Compound & Symmetry & Case & Functional & Remark & Result & experiment \\
\hline
bcc Ta & - & - & RPBE & - & near-Fermi-level density of states (DOS, window half-width ≈ 0.2 eV) 1.360 states/eV per atom; average electron speed at the Fermi level 5.783 10⁵ m/s & - \\
TiZrSi2 & P21/m & (010) plane strained biaxially by +0.5% & DFT (PBEsol) & - & near-Fermi-level density of states (DOS, window half-width ≈ 0.2 eV) 0.320 states/eV per atom & - \\
La2CrO4 & I4/mmm & - & DFT (PBE) & - & near-Fermi-level density of states (DOS, window half-width ≈ 0.2 eV) 0.395 states/eV per atom; largest local magnetic moment (spin contribution) 2.296 μB & - \\
PtCoCuAl & P4mm & - & DFT (PBEsol) & - & near-Fermi-level density of states (DOS, window half-width ≈ 0.2 eV) 0.846 states/eV per atom; average electron speed at the Fermi level 2.576 10⁵ m/s; spin polarization near EF -46.53 %; largest local magnetic moment (spin contribution) 1.022 μB & - \\
SrCu2Sb2 & P-4m2 & - & r2SCAN+rVV10 & - & near-Fermi-level density of states (DOS, window half-width ≈ 0.2 eV) 0.366 states/eV per atom & - \\
Laves phase Bi2Cs & Fd-3m & - & rSCAN & doubtful & near-Fermi-level density of states (DOS, window half-width ≈ 0.2 eV) 0.693 states/eV per atom & - \\
TaP & P-6m2 & - & SCAN & - & near-Fermi-level density of states (DOS, window half-width ≈ 0.2 eV) 0.138 states/eV per atom & - \\
RuZrSr2O6 & P4/mmm & P = 8 GPa & DFT (PBE) & doubtful & near-Fermi-level density of states (DOS, window half-width ≈ 0.2 eV) 0.365 states/eV per atom; largest local magnetic moment (spin contribution) 1.013 μB & - \\
SnZrTe4 & - & 2D sheet & PW91 & - & near-Fermi-level density of states (DOS, window half-width ≈ 0.2 eV) 0.346 states/eV per atom & - \\
cubic MoCaO3 & - & - & DFT (PBEsol) & - & near-Fermi-level density of states (DOS, window half-width ≈ 0.2 eV) 0.347 states/eV per atom & - \\
NbTaC2 & P-6m2 & +2.4% biaxial strain parallel to (11-20), zero out-of-plane strain & DFT (PBE) & - & near-Fermi-level density of states (DOS, window half-width ≈ 0.2 eV) 0.892 states/eV per atom; average electron speed at the Fermi level 3.163 10⁵ m/s; strain-induced change in total energy 28.89 meV per atom; ⟨σ∥⟩ (tension positive) 15.69 GPa & - \\
Co3Cu & P-6m2 & - & DFT (PBEsol) & - & near-Fermi-level density of states (DOS, window half-width ≈ 0.2 eV) 1.032 states/eV per atom; average electron speed at the Fermi level 2.762 10⁵ m/s; spin polarization near EF -67.03 %; largest local magnetic moment (spin contribution) 1.655 μB & - \\
MoZrTi2Si4 & Pm & - & r2SCAN meta-GGA & - & near-Fermi-level density of states (DOS, window half-width ≈ 0.2 eV) 0.499 states/eV per atom & - \\
SbGaSe2Te & Cm & - & DFT-LDA & doubtful & near-Fermi-level density of states (DOS, window half-width ≈ 0.2 eV) 0.189 states/eV per atom & - \\
AlNiLa & P-62m & - & DFT (PBE) & - & near-Fermi-level density of states (DOS, window half-width ≈ 0.2 eV) 0.742 states/eV per atom & - \\
MoTiSi4 & Amm2 & - & SCAN & - & near-Fermi-level density of states (DOS, window half-width ≈ 0.2 eV) 0.537 states/eV per atom & - \\
L12-ordered Au3Cu & - & - & WC & doubtful & near-Fermi-level density of states (DOS, window half-width ≈ 0.2 eV) 0.248 states/eV per atom & - \\
D03 GaFe3 & - & using the Fe3Al cell parameters & MS2 & - & near-Fermi-level density of states (DOS, window half-width ≈ 0.2 eV) 1.025 states/eV per atom; average electron speed at the Fermi level 2.678 10⁵ m/s; spin polarization near EF -57.67 %; largest local magnetic moment (spin contribution) 2.399 μB & unstrained GaFe3 (Fm-3m): ordered moment = 2.18 μB (for Fe, 298 K, site D) \\
TiSSe & P21/m & - & DFT-LDA & - & near-Fermi-level density of states (DOS, window half-width ≈ 0.2 eV) 0.269 states/eV per atom & - \\
Al2Co & Cmcm & using the TiAl2 cell parameters & LAK & - & near-Fermi-level density of states (DOS, window half-width ≈ 0.2 eV) 0.529 states/eV per atom & - \\
MoWN2 & P63/mmc & (0001) plane strained biaxially by -1.5% & DFT (PBEsol) & - & near-Fermi-level density of states (DOS, window half-width ≈ 0.2 eV) 0.354 states/eV per atom & - \\
MoN & P63/mmc & - & TPSS & - & near-Fermi-level density of states (DOS, window half-width ≈ 0.2 eV) 0.370 states/eV per atom & - \\
TiSnC2 & R-3m & (0001) plane strained biaxially by -2.4% & revPBE & - & near-Fermi-level density of states (DOS, window half-width ≈ 0.2 eV) 0.241 states/eV per atom; average electron speed at the Fermi level 5.109 10⁵ m/s; strain-induced change in total energy 19.99 meV per atom; ⟨σ∥⟩ (tension positive) -11.27 GPa & - \\
Bi2Sn2Ni3 & C2/m & (010) plane strained biaxially by -3% & DFT (PBE) & doubtful: the k-mesh, or the interpolation on it, may be too coarse & near-Fermi-level density of states (DOS, window half-width ≈ 0.2 eV) 0.437 states/eV per atom & - \\